Calculated properties

ScZrS (P4/nmm, #129), (100) surface, 3.6 Å film
functional: r²SCAN+SOC
remark: doubtful: it includes the strain energy of another functional's geometry
surface energy per unit area: 1.43 J/m2

rhodium bromide (RhBr3) (C2/m, #12), 2D form, 1 layer
functional: r²SCAN+D3(BJ)
theoretical energy gap: 1.82 eV

V5Mn6Si (Cmmm, #65), (010) surface, 6.0 Å film
functional: PBEsol+DMFT
largest lasting magnetic moment of any d shell in the paramagnetic regime: 0.862 μB
max. instantaneous d moment: 2.210 μB
quasiparticle mass enhancement: 1.695

RuIr (P-3m1, #164), (10-10) surface, 7.0 Å film
functional: PET-OMat-S (machine-learned potential)
surface energy per unit area: 2.67 J/m2

ferric fluoride (FeF3) (I4_1/amd, #141), Co replacing Fe, 1 in 8
functional: HSE12s
theoretical width of the largest electronic gap close to E_F: 5.070 eV
theoretical ε(lowest unoccupied) − ε(highest occupied): 5.070 eV
net spin magnetization integrated over the cell: 1 μB
maximum local spin moment: 4.369 μB

cubic perovskite strontium ferrate(IV), neutral O self-interstitial, 35-atom cell, from the pure elements
functional: DFT-r2SCAN
E_form: 2.12 eV

scheelite-type YVO4 (I41/a), Te substituting for Y, 1 in 4
functional: DFT-r2SCAN
ΔE_sub: 9.63 eV

La2Zn4Ga3Sn (C222)
functional: DFT-PBEsol
density of states within about 0.4 eV of the Fermi energy: 0.277 states/eV per atom

MgLa2Co2 (Immm, #71)
functional: DFT-HSE06
theoretical energy gap: 0.00 eV

Ta3Mo (Fm-3m), neutral Ta vacancy (next to 4 Mo and 4 Ta), 32-atom cell, Ta-rich
functional: MS0
E_form: 3.54 eV

SrPd2GaSi (P4/nmm, #129), In replacing Si, 1 in 8
functional: DFT-HSE06
density of states within about 0.4 eV of the Fermi energy: 0.435 states/eV per atom

V2MoAu (P4/mmm, #123)
functional: PET-OMat-S (machine-learned potential)
Hill shear modulus: 60.04 GPa
VRH-averaged elastic modulus E: 162.3 GPa
C11: 274.6 GPa
C12: 147.5 GPa
C13: 143.6 GPa
C33: 228.5 GPa